Simulation summary

Calculations on NiSrSeO6 [#149] with DFT (LDA) yield an elastic Debye temperature of 509.4 K.
With DFT-HSE06, we obtain for Sc4P3S [#65] an elastic Debye temperature of 583.6 K.
With DFT-PBEsol, we obtain for Cs2Pd2CoS4 [Fmmm] an elastic Debye temperature of 148.7 K.
Calculations on PbBaTe2 [#166] with DFT-PBEsol yield an elastic Debye temperature of 170.4 K.
Calculations on La2SSe2 [#71] with DFT-PBEsol yield an elastic Debye temperature of 176.3 K.
With DFT-PBEsol, we obtain for In7NP6 [#119] an elastic Debye temperature of 297.1 K.
Calculations on LiSbAs2 [#122] with DFT-PBEsol yield an elastic Debye temperature of 169.0 K.
Calculations on AlCdIr2 [#123] with DFT-PBEsol yield an elastic Debye temperature of 326.6 K.